ZrTaC2 [P4mm]; r²SCAN; mean density of states in a window of roughly ±0.4 eV centred on EF: 0.256 states/eV per atom
Hg1 Na1 Sb1 Se4 [I-4, #82]; GAM; conduction-band effective mass: 0.30 m0
SrLa [P-3m1]; HSE06; elastic stiffness constant C33: 39.21 GPa; elastic stiffness constant C44: 5.55 GPa; VRH Poisson's ratio: 0.311; longitudinal sound velocity vl (polycrystalline): 2.627 km/s; transverse wave speed cT in a polycrystalline solid: 1.377 km/s; Debye temperature from elastic wave velocities: 127.2 K
Ni1 Si1 Zr4 [I422, #97]; MACE-MPA-0 (machine-learned potential); elastic stiffness constant C44: 58.64 GPa; VRH Poisson's ratio: 0.311; longitudinal sound velocity vl (polycrystalline): 5.208 km/s; transverse wave speed cT in a polycrystalline solid: 2.730 km/s; Debye temperature from elastic wave velocities: 341.0 K